Simulation summary

the gas-phase reaction ZnClBr → ZnBr + Cl by PBE0-D3(BJ) → bond dissociation enthalpy at 298 K 418.6 kJ/mol, reaction entropy at 298 K and 1 bar 131 J/(mol K)
gas-phase reaction W(OiPr)6 → W(OiPr)5 + OiPr by PBE0-D3(BJ) (remark: not checked against measurements) → bond dissociation enthalpy at 298 K 308.8 kJ/mol, reaction entropy at 298 K and 1 bar 236 J/(mol K)
gas-phase reaction GaMe2F → GaMe2 + F by ωB97M(2)//PBE0-D3(BJ) (remark: not checked against measurements) → bond dissociation enthalpy at 298 K 567.3 kJ/mol
gas-phase reaction RuI → Ru + I by PBE0-D3(BJ) (remark: not checked against measurements; spin-orbit coupling is treated only roughly) → bond dissociation enthalpy at 298 K 251.9 kJ/mol, reaction entropy at 298 K and 1 bar 98 J/(mol K)